First-principles data

| crystal | symmetry | theory | result |
|---|---|---|---|
| tetragonal TaNb2Mo3 | P4/mmm, tetragonal | DFT (r2SCAN) | electron occupation of the 5d subshell per tantalum atom 3.9; centre of gravity of the occupied Ta 5d states with respect to the Fermi energy -2.11 eV; electron occupation of the 4d subshell per niobium atom 4.2; centre of gravity of the occupied Nb 4d states with respect to the Fermi energy -2.07 eV; electron occupation of the 4d subshell per molybdenum atom 5.3; centre of gravity of the occupied Mo 4d states with respect to the Fermi energy -1.99 eV |
| orthorhombic Ac2OTe2 | Ibam, orthorhombic | r2SCAN+rVV10 | electron occupation of the 6d subshell per actinium atom 1.5; band center ε_6d − E_VBM of occupied Ac states -3.00 eV; electron occupation of the 5f subshell per actinium atom 0.5; band center ε_5f − E_VBM of occupied Ac states -2.52 eV; electron occupation of the 2p subshell per oxygen atom 4.6; band center ε_2p − E_VBM of occupied O states -3.38 eV |
| trigonal TlBiHgF6 | P-31c, trigonal | DFT (r2SCAN) | electron occupation of the 6s subshell per thallium atom 1.9; band center ε_6s − E_VBM of occupied Tl states -2.00 eV; electron occupation of the 6p subshell per thallium atom 0.3; band center ε_6p − E_VBM of occupied Tl states -3.04 eV; electron occupation of the 6s subshell per bismuth atom 1.9; band center ε_6s − E_VBM of occupied Bi states -7.66 eV |
| orthorhombic Sc6FeCo5 | Immm, orthorhombic | DFT (r2SCAN) | electron occupation of the 3d subshell per scandium atom 2.0; centre of gravity of the occupied Sc 3d states with respect to the Fermi energy -1.77 eV; electron occupation of the 3d subshell per iron atom 6.8; centre of gravity of the occupied Fe 3d states with respect to the Fermi energy -1.97 eV; electron occupation of the 3d subshell per cobalt atom 7.9; centre of gravity of the occupied Co 3d states with respect to the Fermi energy -1.79 eV |
| orthorhombic La2Pd2In | Cmmm, orthorhombic | DFT (r2SCAN) | electron occupation of the 5d subshell per lanthanum atom 2.0; centre of gravity of the occupied La 5d states with respect to the Fermi energy -2.23 eV; electron occupation of the 4f subshell per lanthanum atom 0.2; centre of gravity of the occupied La 4f states with respect to the Fermi energy -2.01 eV; electron occupation of the 4d subshell per palladium atom 9.2; centre of gravity of the occupied Pd 4d states with respect to the Fermi energy -3.30 eV |
| orthorhombic FrLiLa2O4 | Cmcm, orthorhombic | DFT (r2SCAN) | electron occupation of the 5d subshell per lanthanum atom 1.3; band center ε_5d − E_VBM of occupied La states -1.59 eV; electron occupation of the 4f subshell per lanthanum atom 0.2; band center ε_4f − E_VBM of occupied La states -0.80 eV; electron occupation of the 2p subshell per oxygen atom 4.9; band center ε_2p − E_VBM of occupied O states -1.07 eV |
| triclinic Bi2CuF12 | P-1, triclinic | r2SCAN+U+rVV10 | electron occupation of the 6s subshell per bismuth atom 0.9; band center ε_6s − E_VBM of occupied Bi states -8.65 eV; electron occupation of the 6p subshell per bismuth atom 0.8; band center ε_6p − E_VBM of occupied Bi states -4.01 eV; electron occupation of the 3d subshell per copper atom 9.0; band center ε_3d − E_VBM of occupied Cu states -2.74 eV |
| Mg2Pd3Ag3 | Pmmm | DFT (r2SCAN) | electron occupation of the 4d subshell per palladium atom 9.6; centre of gravity of the occupied Pd 4d states with respect to the Fermi energy -2.51 eV; electron occupation of the 4d subshell per silver atom 9.9; centre of gravity of the occupied Ag 4d states with respect to the Fermi energy -4.86 eV |
| triclinic Zn2FeV3O11 | P-1, triclinic | r2SCAN+U | electron occupation of the 2p subshell per oxygen atom 4.9; band center ε_2p − E_VBM of occupied O states -2.55 eV |
| orthorhombic Y6Co2Au | Immm, orthorhombic | DFT (r2SCAN) | electron occupation of the 4d subshell per yttrium atom 2.1; centre of gravity of the occupied Y 4d states with respect to the Fermi energy -1.46 eV; electron occupation of the 3d subshell per cobalt atom 7.9; centre of gravity of the occupied Co 3d states with respect to the Fermi energy -1.92 eV; electron occupation of the 5d subshell per gold atom 9.6; centre of gravity of the occupied Au 5d states with respect to the Fermi energy -4.77 eV |
| orthorhombic MoPt2Ge3 | Pmc2_1, orthorhombic | DFT (r2SCAN) | electron occupation of the 4p subshell per germanium atom 2.7; centre of gravity of the occupied Ge 4p states with respect to the Fermi energy -4.35 eV |
| hexagonal TaRu7 | P-6m2, hexagonal | DFT (r2SCAN) | electron occupation of the 5d subshell per tantalum atom 3.8; centre of gravity of the occupied Ta 5d states with respect to the Fermi energy -2.77 eV; electron occupation of the 4d subshell per ruthenium atom 7.2; centre of gravity of the occupied Ru 4d states with respect to the Fermi energy -2.90 eV |
| tetragonal Pr2NiGa12 | P4/nbm, tetragonal | DFT (r2SCAN) | electron occupation of the 4p subshell per gallium atom 2.0; centre of gravity of the occupied Ga 4p states with respect to the Fermi energy -3.80 eV |
| Cs3Ag2PbCl9 | P-3m1 | r2SCAN+rVV10 | electron occupation of the 5p subshell per cesium atom 6.0; centre of gravity of the occupied Cs 5p states with respect to the Fermi energy -7.10 eV; electron occupation of the 4d subshell per silver atom 9.6; centre of gravity of the occupied Ag 4d states with respect to the Fermi energy -3.16 eV; electron occupation of the 6s subshell per lead atom 1.7; centre of gravity of the occupied Pb 6s states with respect to the Fermi energy -7.04 eV |
| monoclinic RbGeClF2 | P2_1/m, monoclinic | r2SCAN+rVV10 | electron occupation of the 3p subshell per chlorine atom 5.5; band center ε_3p − E_VBM of occupied Cl states -2.33 eV; electron occupation of the 2p subshell per fluorine atom 5.6; band center ε_2p − E_VBM of occupied F states -4.16 eV |
| tetragonal BaCrRuP2 | I-4m2, tetragonal | DFT (r2SCAN) | electron occupation of the 3p subshell per phosphorus atom 3.9; centre of gravity of the occupied P 3p states with respect to the Fermi energy -3.99 eV |
| La3Fe2Ge2N3 | I4/mmm | DFT (r2SCAN) | electron occupation of the 4s subshell per germanium atom 1.3; centre of gravity of the occupied Ge 4s states with respect to the Fermi energy -8.90 eV; electron occupation of the 4p subshell per germanium atom 2.7; centre of gravity of the occupied Ge 4p states with respect to the Fermi energy -3.46 eV; electron occupation of the 2p subshell per nitrogen atom 4.0; centre of gravity of the occupied N 2p states with respect to the Fermi energy -2.88 eV |
| hexagonal Gd3Mg3Hg2Zn | P-62m, hexagonal | DFT (r2SCAN) | electron occupation of the 3d subshell per zinc atom 10; centre of gravity of the occupied Zn 3d states with respect to the Fermi energy -7.34 eV |
| TbPaGe2O8 | I-4m2 | DFT (r2SCAN) | electron occupation of the 5d subshell per terbium atom 1.1; band center ε_5d − E_VBM of occupied Tb states -2.41 eV; electron occupation of the 6d subshell per protactinium atom 1.5; band center ε_6d − E_VBM of occupied Pa states -3.04 eV; electron occupation of the 5f subshell per protactinium atom 1.4; band center ε_5f − E_VBM of occupied Pa states -1.77 eV |
| trigonal NaBaNpBr6 | P-31c, trigonal | r2SCAN+U | electron occupation of the 5p subshell per barium atom 6.0; band center ε_5p − E_VBM of occupied Ba states -12.65 eV; electron occupation of the 6d subshell per neptunium atom 1.7; electron occupation of the 5f subshell per neptunium atom 4.2; band center ε_5f − E_VBM of occupied Np states -0.34 eV; electron occupation of the 4p subshell per bromine atom 5.6 |
| orthorhombic Ca3Mg4Rh4 | Immm, orthorhombic | DFT (r2SCAN) | electron occupation of the 4d subshell per rhodium atom 9.0; centre of gravity of the occupied Rh 4d states with respect to the Fermi energy -1.68 eV |
| tetragonal TiNiPd6 | P4/mmm, tetragonal | DFT (r2SCAN) | electron occupation of the 3d subshell per titanium atom 2.6; centre of gravity of the occupied Ti 3d states with respect to the Fermi energy -2.57 eV; electron occupation of the 3d subshell per nickel atom 8.6; centre of gravity of the occupied Ni 3d states with respect to the Fermi energy -2.47 eV; electron occupation of the 4d subshell per palladium atom 9.3; centre of gravity of the occupied Pd 4d states with respect to the Fermi energy -2.95 eV |
| triclinic TiBr3 (titanium tribromide) | P-1, triclinic | r2SCAN+U+rVV10 | electron occupation of the 3d subshell per titanium atom 2.5; band center ε_3d − E_VBM of occupied Ti states -2.11 eV; electron occupation of the 4p subshell per bromine atom 5.4; band center ε_4p − E_VBM of occupied Br states -2.64 eV |
| rhombohedral Ti4CN3 | R-3m, rhombohedral | DFT (r2SCAN) | electron occupation of the 3d subshell per titanium atom 2.5; centre of gravity of the occupied Ti 3d states with respect to the Fermi energy -4.01 eV; electron occupation of the 2p subshell per carbon atom 3.4; centre of gravity of the occupied C 2p states with respect to the Fermi energy -3.79 eV; electron occupation of the 2p subshell per nitrogen atom 4.2; centre of gravity of the occupied N 2p states with respect to the Fermi energy -5.37 eV |
| tetragonal Ti4NiAl11 | P4mm, tetragonal | DFT (r2SCAN) | electron occupation of the 3d subshell per titanium atom 3.1; centre of gravity of the occupied Ti 3d states with respect to the Fermi energy -1.77 eV; electron occupation of the 3d subshell per nickel atom 8.8; centre of gravity of the occupied Ni 3d states with respect to the Fermi energy -2.25 eV; electron occupation of the 3p subshell per aluminum atom 2.2; centre of gravity of the occupied Al 3p states with respect to the Fermi energy -3.82 eV |
| BaBPO5 | P3221 | DFT (r2SCAN) | electron occupation of the 5p subshell per barium atom 5.9; band center ε_5p − E_VBM of occupied Ba states -10.22 eV; electron occupation of the 2p subshell per boron atom 1.1; band center ε_2p − E_VBM of occupied B states -6.36 eV; electron occupation of the 3p subshell per phosphorus atom 1.1; band center ε_3p − E_VBM of occupied P states -5.28 eV |
| Sr2MgAg3Ga4 | P-4m2 | DFT (r2SCAN) | electron occupation of the 4d subshell per silver atom 9.7; centre of gravity of the occupied Ag 4d states with respect to the Fermi energy -5.20 eV; electron occupation of the 4s subshell per gallium atom 1.5; centre of gravity of the occupied Ga 4s states with respect to the Fermi energy -6.07 eV; electron occupation of the 4p subshell per gallium atom 2.7; centre of gravity of the occupied Ga 4p states with respect to the Fermi energy -2.11 eV |
| orthorhombic ScCo2Al | Pmma, orthorhombic | DFT (r2SCAN) | electron occupation of the 3d subshell per scandium atom 1.9; centre of gravity of the occupied Sc 3d states with respect to the Fermi energy -2.08 eV; electron occupation of the 3d subshell per cobalt atom 7.8; centre of gravity of the occupied Co 3d states with respect to the Fermi energy -2.72 eV; electron occupation of the 3p subshell per aluminum atom 2.6; centre of gravity of the occupied Al 3p states with respect to the Fermi energy -2.98 eV |
| monoclinic Ba2Zn2ClF7 | P2_1/m, monoclinic | DFT (r2SCAN) | electron occupation of the 2p subshell per fluorine atom 5.8; band center ε_2p − E_VBM of occupied F states -2.40 eV |
| BaAg2Te2 | P-3m1 | r2SCAN+rVV10 | electron occupation of the 5p subshell per tellurium atom 5.1; band center ε_5p − E_VBM of occupied Te states -2.46 eV |
| tetragonal Cr2Ir3Zn | P4/mmm, tetragonal | DFT (r2SCAN) | electron occupation of the 3d subshell per chromium atom 4.9; centre of gravity of the occupied Cr 3d states with respect to the Fermi energy -2.14 eV; electron occupation of the 5d subshell per iridium atom 8.1; centre of gravity of the occupied Ir 5d states with respect to the Fermi energy -3.06 eV; electron occupation of the 3d subshell per zinc atom 9.9; centre of gravity of the occupied Zn 3d states with respect to the Fermi energy -7.26 eV |
| Sc3RuRh2Al3 | P-62m | DFT (r2SCAN) | electron occupation of the 3d subshell per scandium atom 1.8; centre of gravity of the occupied Sc 3d states with respect to the Fermi energy -2.19 eV; electron occupation of the 4d subshell per ruthenium atom 7.7; centre of gravity of the occupied Ru 4d states with respect to the Fermi energy -2.44 eV; electron occupation of the 4d subshell per rhodium atom 8.4; centre of gravity of the occupied Rh 4d states with respect to the Fermi energy -2.68 eV |